First-principles data

[DFT (r2SCAN)] trigonal Lu3As2S [P-3m1]: volume = 21.7 Å³/atom
[PET-MAD-S 1.6 (machine-learned potential)] tetragonal Hf4PtRh [P4/mmm]: lowest optical phonon at the zone centre (negative if imaginary) = 57.25 cm⁻¹
[r²SCAN+D3(BJ)] trigonal Sn2TiS3Se3 [P3m1], under 2 GPa: volume = 22.1 Å³/atom
[hybrid DFT (HSE06)] cubic BeSe2 [Pa-3]: calculated smallest direct gap = 1.667 eV
[DFT (r2SCAN)] Pt4I3Br5 [P1]: formation energy = -0.40 eV/atom
[r²SCAN+D3(BJ)] LaHCl2 [R3m]: calculated smallest direct gap = 4.823 eV
[HISS] Ba2CdIn2O6 [C2/m]: calculated band gap = 3.32 eV
[DFT-PBEsol] trigonal LaPbSbO6 [P312]: static dielectric constant = 16.1